When In2S5 (C2/m) is calculated with r2SCAN+rVV10, the formation energy is -0.33 eV per atom.
We ran r2SCAN+rVV10 on Y4N3 (R-3m) and found that its formation energy is -1.72 eV per atom.
We ran r2SCAN+rVV10 on TbCu2In (Fm-3m) and found that its formation energy is -0.40 eV per atom.
When Hg2GeSiP4 (I-4) is calculated with r2SCANh, the formation energy is -0.08 eV per atom.